Simulation summary

Crystal	Symmetry	Theory	Result
K14TlY10Sc5S30	C2	r2SCAN	bulk modulus 49 GPa
TiNb3Te3I5	Cm	r2SCAN+rVV10	density 6.36 g/cm³; energy above competing phases 47 meV/atom; cohesive energy 4.01 eV/atom
(111)-oriented B4 Co7 Zn1 surface	Pmm2, No. 25	r2SCAN	surface energy 2.06 J/m²
PbLuCuSe2S	Pnma	Boltzmann equation in r2SCAN	mean width of the phonons, as a share of their frequency, at 300 K by the Boltzmann equation in r2SCAN 8.21 %